Calculated properties

With RPBE//r²SCAN+rVV10, we obtain for the removal of one surface atom as InBr(g) on bare InP(110) following bromine adsorption, 5.4 × 10¹⁴ cm⁻² Br added (surface area of 1.47 nm² per cell) (remark: not checked against measurements; a rebuilt layer, which a real surface needn't reach; an upper bound) an energy required for removal at the least strongly held site found, any ligands being taken from the surface of 1.19 eV. With r2SCAN, we obtain for an O atom (bonded to 2 Ga and 1 Zn; 3.21 Å from the defect) at an O vacancy with one H 2.5 Å away (charge -1; as H on metal; the missing O was bonded to 1 Ga and 2 Zn; the metals nearest to the vacant site are Ga at 1.6 Å, Zn at 1.7 Å, Zn at 2.2 Å, Ga at 2.9 Å and Ga at 3.3 Å) in gallium zinc oxide (amorphous, 1 Ga per 1 Zn) (remark: such values missed their lab check; a learned potential made the glass; metals trap two of the electrons) a NQCC C_Q for ¹⁷O of -3.38 MHz and a η (EFG) of 0.82. With LAK on r²SCAN geometries, we obtain for an O atom (bonded to 2 In, 1 Ga and 1 Zn; 2.47 Å from the defect) at an O vacancy with one H 3.0 Å away (charge -1; as H on metal; the missing O was bonded to 1 Ga and 2 Zn; the metals nearest to the vacant site are Ga at 1.6 Å, Zn at 1.7 Å, Zn at 2.0 Å, Zn at 3.0 Å and Zn at 3.2 Å) in non-crystalline In–Ga–Zn oxide with [In]:[Ga]:[Zn] = 5:1:3 (remark: such values missed their lab check; a learned potential made the glass; it may ionize in a larger cell; metals trap two of the electrons, and in HSE06 such forms are almost never as stable as charge +1) a NQCC C_Q for ¹⁷O of -2.67 MHz. With optB88-vdW on rev-vdW-DF2 geometries, we obtain for an ordered monolayer of the thiol C6H6S (R-SH → RS* + H*, R = phenyl, H* on a surface anion) on bare rutile GeO2(110) (remark: this kind of calculation missed its lab check; sensitive to the slab's thickness; at one density or more, not every molecule is bonded to the surface; at one density or more, protons moved, so the layer isn't quite the equation's product) a surface coverage that minimizes the energy per molecule (out of 2.8, 3.74 and 4.2) of 2.80 molecules/nm². With HSE06 ΔSCF on r²SCAN+rVV10 geometries, we obtain for an O atom (bonded to C, and to Hf of the surface) of intact adsorbed dicobalt hexacarbonyl tert-butylacetylene on fluorinated (-111) surface of monoclinic HfO<sub>2</sub> with 18.3 F atoms per nm² (coverage = 0.76/nm2) (remark: its lab check passed, but had no case like this; the surface is metastable, as it has a lower form; a bond of the surface opens; less sure, as electrons probably drifted into a level that the hole pulls down) an O 1s BE (vs. E<sub>vac</sub> of the adsorbate-free surface, one-point calibration to experiment) of 539.58 eV and an O 1s relative binding energy (substrate line set to zero) of 1.63 eV. With HSE06 on r²SCAN+rVV10 geometries, we obtain for an unsupported 8-cation-layer (101) slab cleaved from ferroelectric o-Hf<sub>0.5</sub>Zr<sub>0.5</sub>O<sub>2</sub> (Pca21) (polarization along c, alternating Hf and Zr planes, 2 F⁻ adsorbed on the positive surface and as many O replaced by F on the negative surface per 37 Å² cell) (remark: not checked against measurements; the bare film is only metastable; it may have no barrier to the lower form; only metastable) an IE shift vs. bare film (from bulk E<sub>v</sub>, avg. of both faces) of 0.03 eV. Calculations on N on O's site next to Y on Ti's site in anatase TiO2 in I41/amd (charge -1, spin 1/2, about C2v symmetry, nucleus: Y with 5 O at 2.12 to 2.24 Å and 1 N at 2.34 Å, part of the defect, 2.34 Å from the atom with the most spin) with HSE06 (remark: this charge is never the stable one) yield an integrated spin magnetization in the atom's Voronoi volume of 0.007 electrons, a spin-up minus spin-down s occupation in the atom's PAW sphere of -0.001 electrons, a net p-electron spin within the atom's projector augmented-wave sphere of 0.001 electrons, a d-orbital spin population in the atom's PAW sphere of 0.003 electrons and an atomic f spin population ρ<sub>f</sub> (PAW sphere) of 0.002 electrons. With r2SCAN, we obtain for a Ga atom (neighbours O at 1.80, 1.93 and 1.97 Å; nearest metal Ga at 2.90 Å; 1.71 Å from the defect) with the most spin in its sphere at an O vacancy with one H 2.4 Å away (charge 0; as H on metal; the missing O was bonded to 2 In and 1 Ga; the metals nearest to the vacant site are Ga at 1.7 Å, In at 2.0 Å, In at 2.6 Å, In at 3.1 Å and Ga at 3.5 Å) in indium gallium oxide (amorphous, 1 In per 2 Ga) (remark: not checked against measurements; a learned potential made the glass; this method's Ga and In couplings were 30 to 70% too small in two measured radicals; the isotropic part lacks core polarization; this form is never the stable one in HSE06) a ⁶⁹Ga isotropic hyperfine coupling constant of 3290 MHz, a smallest-magnitude principal value of the ⁶⁹Ga hyperfine tensor of 3214 MHz, an intermediate-magnitude ⁶⁹Ga A-tensor principal component of 3216 MHz and a largest-magnitude principal value of the ⁶⁹Ga hyperfine tensor of 3442 MHz. With LAK on r²SCAN geometries, we obtain for an In atom (with a share of the trapped electrons; neighbours O at 2.11, 2.20, 2.21 and 2.27 Å; nearest metal In at 3.02 Å; 3.26 Å from the defect) at interstitial H (charge -1; as a hydroxyl; nearest metals Zn at 2.4 Å, Zn at 2.5 Å, Ga at 2.9 Å, Ga at 3.2 Å and In at 3.3 Å) in non-crystalline In–Ga–Zn oxide with [In]:[Ga]:[Zn] = 3:1:2 (remark: such values missed their lab check, which had only other elements; a learned potential made the glass; it may ionize in a larger cell; metals trap two of the electrons, and in HSE06 such forms are almost never as stable as charge +1; includes a lasting rearrangement of the glass) a C_Q (e²qQ/h) of ¹¹⁵In of 298 MHz and a η (EFG) of 0.29. Calculations on near-interface H interstitial in the o-HfO<sub>2</sub>(100)/a-Al<sub>2</sub>O<sub>3</sub> stack (0.2 Å inside a-Al<sub>2</sub>O<sub>3</sub> from interface 1, coordinated by 1 O (q = +1) or 2 Al (q = -1)) with HSE06 (remark: one site in one model; its depth differs with its charge; this method missed its lab check; includes rebonding) yield a mass-weighted displacement ΔQ between charge states +1 and -1 of 8.1 amu^½ Å. With LAK on r²SCAN geometries, we obtain for an O atom (bonded to 1 Ga and 3 Zn; 3.96 Å from the defect) at an O vacancy (charge +2; the missing O was bonded to 1 In, 1 Ga and 2 Zn; nearest metals Ga at 2.2 Å, Zn at 2.2 Å, Zn at 2.3 Å, In at 2.5 Å and Zn at 2.9 Å) in amorphous In-Ga-Zn oxide (In:Ga:Zn = 1:3:6) (remark: such values missed their lab check; a learned potential made the glass) a NQCC C_Q for ¹⁷O of 3.06 MHz. Calculations on vacancy-mediated migration of iridium in NbN in P-6m2, hexagonal (substituting for Nb, as a complex with a vacant Nb site) with optB86b-vdW on r²SCAN geometries (remark: the same calculation in r2SCAN missed its lab check) yield an E<sub>a</sub> for diffusion at constant c<sub>v</sub> of 2.02 eV. Calculations on a Ga atom (with a share of the trapped electrons; neighbours O at 1.90, 1.91 and 1.95 Å; nearest metal Ga at 2.50 Å; 1.36 Å from the defect) at an O vacancy (charge 0; the missing O was bonded to 3 Ga; nearest metals Ga at 1.4 Å, Ga at 1.8 Å, Ga at 2.2 Å, Ga at 3.4 Å and Ga at 3.4 Å) in indium gallium oxide (amorphous, 1 In per 5 Ga) with HSE06 on r²SCAN geometries (remark: such values missed their lab check; a learned potential made the glass) yield a ⁷¹Ga NMR quadrupolar coupling parameter C_Q of -23.8 MHz and a η (EFG) of 0.69. Calculations on a Zn atom (bonded to 4 O; 3.64 Å from the defect) at an O vacancy with one H 2.5 Å away (charge -1; as H on metal; the missing O was bonded to 2 In and 2 Zn; the metals nearest to the vacant site are In at 1.6 Å, In at 1.9 Å, In at 2.5 Å, Zn at 2.5 Å and Zn at 2.8 Å) in non-crystalline In–Ga–Zn oxide with [In]:[Ga]:[Zn] = 5:1:6 with r2SCAN (remark: not checked against measurements; a learned potential made the glass; it may ionize in a larger cell; metals trap two of the electrons, and in HSE06 such forms are almost never as stable as charge +1; includes a lasting rearrangement of the glass; without the cell's charged background, about 0.2 eV higher per unit of positive charge; with the core hole its sign may differ) yield an initial-state contribution to the Zn 1s binding energy shift from the average over Zn atoms in the defect-free film of 0.13 eV and a ΔE<sub>B</sub>(Zn 1s, initial state) with respect to the same site in the defect-free cell of 0.13 eV. Calculations on near-interface V_O, amorphous SiO<sub>2</sub> on 1L MoS<sub>2</sub> (3.2 Å into the amorphous SiO2 from interface 1, total charge 0, reaction: Si-Si + H2O → Si-OH + H-Si) with r²SCAN+rVV10 (remark: one path at one site in one model; an end point may not be fully relaxed; may include a change elsewhere in the stack; the reactants have a lower arrangement; not checked against measurements) yield a ΔE<sub>IS</sub> vs. neutral site + H<sub>2</sub>O(g) of -0.55 eV. Calculations on an O atom (bonded to 3 In and 1 Zn; 3.76 Å from the defect) at an O vacancy holding two H (charge 0; as two H on metals; the missing O was bonded to 3 In; nearest metals In at 1.8 Å, In at 2.3 Å, In at 2.4 Å, In at 3.1 Å and In at 3.3 Å) in indium zinc oxide (amorphous, 5 In per 1 Zn) with r2SCAN (remark: not checked against measurements; a learned potential made the glass; with the core hole its sign may differ) yield an initial-state contribution to the O 1s binding energy shift from the average over O atoms in the defect-free film of 0.31 eV and a ΔE<sub>B</sub>(O 1s, initial state) with respect to the same site in the defect-free cell of 0.19 eV.